According to r2SCAN+rVV10, the intermetallic V5Cr (10-10) surface (P63/mmc, no. 194) (12.8 Å film) has a work function of 4.36 eV.
At the DFT (LDA) level, the (010) surface of TiCu2 (Cmcm) (11.3 Å film) shows a work function of 4.78 eV.
According to vdW-DF-cx, the (100) surface of Ti2WSi2 (P4/mbm) (9.7 Å film) has a work function of 4.03 eV.
At the HSE12s level, a (001) slab of Mo (about 8 Å thick, with Nb for the outermost Mo) shows a work function of 3.82 eV.
At the DFT (r2SCAN) level, the (10-10) surface plane of titanium niobium carbide (TiNb2C) (P63/mmc, no. 194) (10.6 Å film) shows a work function of 3.39 eV.
According to hybrid DFT (HSE06), the intermetallic Sc2ZnGa (110) surface (Fm-3m, no. 225) (11.7 Å film) has a work function of 4.04 eV.
According to DFT (PBEsol), the (001) surface of Ta3Nb2C5 (Immm) (15.7 Å film) has a work function of 4.21 eV.
According to DFT (r2SCAN), the intermetallic Rh2Zn (001) surface (I4/mmm, no. 139) (5.5 Å film) has a work function of 5.06 eV.
At the SG4 level, the (11-20) surface of Y2BiTe (R-3m) (8.7 Å film) shows a work function of 3.32 eV.
At the DFT (PBEsol) level, a (100) film of ScHf2Zn9 (about 8 Å thick (on the ordered crystal's own axes), with Ag for the outermost Zn) shows a work function of 4.29 eV.
At the r2SCAN+SOC level, the (110) surface of Sc5RhAu4 (P4/mmm) (9.4 Å film) shows a work function of 3.68 eV.
At the DFT (PBEsol) level, the intermetallic LaAg3Zn2 (10-10) surface (P63/mmc, no. 194) (7.9 Å film) (remark: doubtful: the cells may differ in a second way, such as a distortion that only some of them made, so their differences needn't come from the stated change) shows a work function of 4.25 eV.